Calculations on the Al_La–N_O complex in hexagonal lanthanum oxide (P-3m1) (charge 0, spin 1/2, on the O site with 6 La at a mean 2.73 Å, about Cs symmetry, nucleus: O with 4 La at 2.34 to 2.41 Å, 3.0 Å from the atom with the most spin, mean of 2 alike) with DD-PBE0 on HSE06 geometries (remark: this charge is never the stable one) yield an isotropic ¹⁷O hyperfine coupling a of -0.23 MHz, an axial ¹⁷O hyperfine coupling b (A∥ = a + 2b) of -0.96 MHz, a quadrupole coupling eQVzz/h of ¹⁷O of 0.30 MHz and a net spin on the atom (in its Voronoi cell) of 0.004 electrons.
Calculations on F on O's site next to La on Hf's site in HfO2 (Pca21) (charge +1, spin 1/2, on the O site with 3 Hf at a mean 2.10 Å, about C1 symmetry, nucleus: O with 1 O at 2.07 Å and 4 Hf at 2.19 to 2.33 Å, 2.07 Å from the atom with the most spin) with DD-PBE0 on HSE06 geometries (remark: a lower, rearranged state exists; the electron may be partly the host's own) yield an isotropic ¹⁷O hyperfine coupling a of -68.0 MHz, an axial ¹⁷O hyperfine coupling b (A∥ = a + 2b) of -65.7 MHz, a quadrupole coupling eQVzz/h of ¹⁷O of -6.38 MHz and a net spin on the atom (in its Voronoi cell) of 0.400 electrons.
Calculations on Ir on Si's site in α-quartz SiO2 (P3221) (charge -1, spin 1, about C2 symmetry, nucleus: O with 1 Si at 1.60 Å and 1 Ir at 1.94 Å, 1.94 Å from the atom with the most spin, mean of 2 alike) with PBEsol on HSE06 geometries yield an isotropic ¹⁷O hyperfine coupling a of -0.47 MHz, an axial ¹⁷O hyperfine coupling b (A∥ = a + 2b) of -7.66 MHz and a net spin on the atom (in its Voronoi cell) of 0.174 electrons.
With DD-PBE0 on HSE06 geometries, we obtain for Y_Ti in rutile titanium dioxide (charge 0, spin 1/2, about C1 symmetry, nucleus: O with 3 Ti at 1.93 to 2.04 Å, 2.73 Å from the atom with the most spin) an isotropic ¹⁷O hyperfine coupling a of -5.72 MHz, an axial ¹⁷O hyperfine coupling b (A∥ = a + 2b) of -6.51 MHz, a quadrupole coupling eQVzz/h of ¹⁷O of 1.52 MHz and a net spin on the atom (in its Voronoi cell) of 0.038 electrons.
With DFT-HSE06, we obtain for the Al_Zr–W_Hf complex in ordered Hf0.5Zr0.5O2 (Pc) (polar orthorhombic phase, Hf and Zr in alternate (001) planes, charge -2, spin 3/2, about C1 symmetry, nucleus: O with 1 Hf at 2.10 Å, 1 W at 2.10 Å and 1 Zr at 2.11 Å, 2.1 Å from the atom with the most spin) an isotropic ¹⁷O hyperfine coupling a of 1.95 MHz, an axial ¹⁷O hyperfine coupling b (A∥ = a + 2b) of 1.40 MHz, a net spin on the atom (in its Voronoi cell) of 0.088 electrons, a net s spin on the atom (in its PAW sphere) of -0.001 electrons and a net p spin on the atom (in its PAW sphere) of 0.014 electrons.
With DFT-HSE06, we obtain for C on Al's site next to Ca on Al's site in α-Al2O3 (R-3c) (charge +1, spin 1/2, about C1 symmetry, nucleus: O with 4 Al at 1.87 to 2.04 Å, 2.74 Å from the atom with the most spin) (remark: a lower, rearranged state exists) an isotropic ¹⁷O hyperfine coupling a of -5.96 MHz, an axial ¹⁷O hyperfine coupling b (A∥ = a + 2b) of -5.48 MHz, a quadrupole coupling eQVzz/h of ¹⁷O of 1.63 MHz, a field-gradient asymmetry η of 0.43, a net spin on the atom (in its Voronoi cell) of 0.029 electrons and a net s spin on the atom (in its PAW sphere) of 0.001 electrons.
Calculations on Ga on Mg's site next to Li on Mg's site in MgO (Fm-3m) (charge +1, spin 1/2, about Cs symmetry, nucleus: O with 1 Ga at 1.99 Å, 4 Mg at 2.08 to 2.18 Å and 1 Li at 2.18 Å, 3.0 Å from the atom with the most spin, mean of 2 alike) with DFT-HSE06 (remark: HSE06, which gave the structure, may spread the hole too far) yield an isotropic ¹⁷O hyperfine coupling a of -1.41 MHz, an axial ¹⁷O hyperfine coupling b (A∥ = a + 2b) of -3.65 MHz, a quadrupole coupling eQVzz/h of ¹⁷O of -2.72 MHz, a field-gradient asymmetry η of 0.36, a net spin on the atom (in its Voronoi cell) of 0.020 electrons and a net p spin on the atom (in its PAW sphere) of 0.018 electrons.
Calculations on Mg on Ga's site next to Zn on Ga's site in beta-Ga2O3 (C2/m) (charge 0, spin 1, on the Ga site with 4 O at a mean 1.84 Å and the Ga site with 6 O at a mean 2.00 Å, about C1 symmetry, nucleus: O with 3 Ga at 1.86 to 2.00 Å, 2.49 Å from the atom with the most spin) with r²SCAN on HSE06 geometries (remark: the ground state is unsure; in a test radical the isotropic part was over 25% off the all-electron value) yield an isotropic ¹⁷O hyperfine coupling a of -19.8 MHz and an axial ¹⁷O hyperfine coupling b (A∥ = a + 2b) of -13.9 MHz.
Calculations on the Ti_Zr–O_i complex in monoclinic zirconia (P2_1/c) (charge +1, spin 1/2, about C1 symmetry, nucleus: O with 2 Zr at 2.06 to 2.08 Å and 1 Ti at 2.10 Å, 3.2 Å from the atom with the most spin) with r²SCAN on HSE06 geometries (remark: in a test radical the isotropic part was over 25% off the all-electron value) yield an isotropic ¹⁷O hyperfine coupling a of -5.33 MHz and an axial ¹⁷O hyperfine coupling b (A∥ = a + 2b) of -3.37 MHz.
Calculations on Y on Ge's site in rutile GeO2 (P42/mnm) (charge +1, spin 1, about C2v symmetry, nucleus: O with 3 Ge at 1.88 to 1.92 Å, 2.59 Å from the atom with the most spin, mean of 4 alike) with PBEsol on HSE06 geometries (remark: not a gapped ground state in this method) yield an isotropic ¹⁷O hyperfine coupling a of -2.10 MHz, an axial ¹⁷O hyperfine coupling b (A∥ = a + 2b) of -5.15 MHz, a quadrupole coupling eQVzz/h of ¹⁷O of 6.69 MHz and a net spin on the atom (in its Voronoi cell) of 0.064 electrons.
With r²SCAN on HSE06 geometries, we obtain for Rh on Ga's site in InGaZnO4 (P2/m) (Ga and Zn ordered in rows, charge 0, spin 1, about Cs symmetry, nucleus: O with 1 Ga at 1.87 Å, 2 Zn at 1.97 to 2.25 Å and 1 Rh at 2.05 Å, 2.05 Å from the atom with the most spin, mean of 2 alike) (remark: in a test radical the isotropic part was over 25% off the all-electron value) an isotropic ¹⁷O hyperfine coupling a of -33.1 MHz and an axial ¹⁷O hyperfine coupling b (A∥ = a + 2b) of -6.47 MHz.
Calculations on Os_Ti in tetragonal strontium titanate (charge 0, spin 1, about C1 symmetry, nucleus: O with 1 Ti at 1.89 Å, 1 Os at 2.00 Å and 2 Sr at 2.69 to 2.70 Å, 2.0 Å from the atom with the most spin) with r²SCAN on HSE06 geometries (remark: some of the distortion may be the host's own; in a test radical the isotropic part was over 25% off the all-electron value) yield an isotropic ¹⁷O hyperfine coupling a of -2.40 MHz and an axial ¹⁷O hyperfine coupling b (A∥ = a + 2b) of -2.64 MHz.